Computed values

compound; case; functional; remark; ground-state QTAIM charge of Ge [e]; atoms-in-molecules (AIM) charge on Ge with the core vacancy present and its charge counted [e]
Ge(100)-(2×1), with one OH and one H on each dimer, and every OH on the same side of the row; "surface Ge atom (bonded to H and 3 Ge; 1.6 Å below the adsorbate-free surface's top heavy atom) beside reacted SiH2I2 (split into H3IO2Si (with H2O2 from the slab, with no bond to the surface), H (on Ge) and I (on Ge)), coverage 0.78 per nm²"; r²SCAN on r²SCAN+rVV10 geometries; other products may be lower; 0.33; 0.03